r2SCAN+rVV10 predicts that C$_{2}$H$_{4}$ on clean Si(100)-p(2×2) with buckled dimers (0.85 intact molecules per nm²) has an adsorption-induced deformation energy of the surface of 0.38 eV, an adsorbate deformation energy of 2.47 eV, an adsorbate-slab interaction energy, excluding deformation energies of -5.19 eV, a non-local van der Waals contribution to the adsorption energy of -0.16 eV, a change in vibrational zero-point energy (ZPE) due to adsorption of 0.06 eV and a top harmonic vibrational wavenumber of the adsorbate of 3101 cm-1.
r2SCAN+rVV10 predicts that SiHMe3 adsorbed on bare monoclinic ZrO2(-111) (0.75 intact molecules per nm²) (remark: at best metastable, as a reacted form is lower in r2SCAN+rVV10) has an adsorption-induced deformation energy of the surface of 0.12 eV, an adsorbate deformation energy of 0.08 eV, an adsorbate-slab interaction energy, excluding deformation energies of -1.07 eV and a non-local van der Waals contribution to the adsorption energy of -0.40 eV.
r2SCAN+rVV10 predicts that SiH$_{4}$ adsorbate on a bare m-HfO$_{2}$(001) slab (0.95 intact molecules per nm²) (remark: the surface is metastable, as it has a lower form; at best metastable, as a reacted form is lower in r2SCAN+rVV10; a bond of the surface opens) has an adsorption-induced deformation energy of the surface of 1.37 eV, an adsorbate deformation energy of 2.09 eV, an adsorbate-slab interaction energy, excluding deformation energies of -5.08 eV, a non-local van der Waals contribution to the adsorption energy of -0.29 eV, a change in vibrational zero-point energy (ZPE) due to adsorption of 0.12 eV and a top harmonic vibrational wavenumber of the adsorbate of 2280 cm-1.
r2SCAN+rVV10 predicts that Fe(CO)5 adsorbed on hydroxylated α-Al2O3(0001), with 15.3 bridging OH per nm² (coverage 0.73 per nm², intact) has an adsorption-induced deformation energy of the surface of 0.03 eV, an adsorbate deformation energy of 0.10 eV, an adsorbate-slab interaction energy, excluding deformation energies of -0.75 eV and a non-local van der Waals contribution to the adsorption energy of -0.41 eV.
r2SCAN+rVV10 predicts that SiH$_{2}$I$_{2}$ on unpassivated RuAl(110) (1.00 intact molecules per nm²) (remark: at best metastable, as a reacted form is lower in r2SCAN+rVV10) has an adsorption-induced deformation energy of the surface of 0.11 eV, an adsorbate deformation energy of 0.03 eV, an adsorbate-slab interaction energy, excluding deformation energies of -1.83 eV, a non-local van der Waals contribution to the adsorption energy of -0.53 eV, a change in vibrational zero-point energy (ZPE) due to adsorption of 0.00 eV and a top harmonic vibrational wavenumber of the adsorbate of 2242 cm-1.
r2SCAN+rVV10 predicts that HfI4 adsorbed on bare TiN(100) (coverage 0.86 per nm², intact) has an adsorption-induced deformation energy of the surface of 0.90 eV, an adsorbate deformation energy of 2.56 eV, an adsorbate-slab interaction energy, excluding deformation energies of -7.36 eV, a non-local van der Waals contribution to the adsorption energy of -1.00 eV, a change in vibrational zero-point energy (ZPE) due to adsorption of 0.02 eV and a top harmonic vibrational wavenumber of the adsorbate of 165 cm-1.
r2SCAN+rVV10 gives the AsH$_{3}$ adsorption complex on OH-covered amorphous SiO$_{2}$, with 4.1 OH groups/nm² (0.69 intact molecules per nm²) (remark: one small patch, and a learned potential made the glass; the surface is metastable, as it has a lower form) an adsorption-induced deformation energy of the surface of 0.02 eV, an adsorbate deformation energy of 0.01 eV, an adsorbate-slab interaction energy, excluding deformation energies of -0.45 eV, a non-local van der Waals contribution to the adsorption energy of -0.16 eV, a change in vibrational zero-point energy (ZPE) due to adsorption of 0.05 eV and a top harmonic vibrational wavenumber of the adsorbate of 2266 cm-1.
r2SCAN+rVV10 predicts that Ti(OiPr)4 adsorbed on bare anatase TiO2(101) (0.52 intact molecules per nm²) (remark: at best metastable, as a reacted form is lower in r2SCAN+rVV10) has an adsorption-induced deformation energy of the surface of 1.03 eV, an adsorbate deformation energy of 1.80 eV, an adsorbate-slab interaction energy, excluding deformation energies of -5.47 eV and a non-local van der Waals contribution to the adsorption energy of -1.08 eV.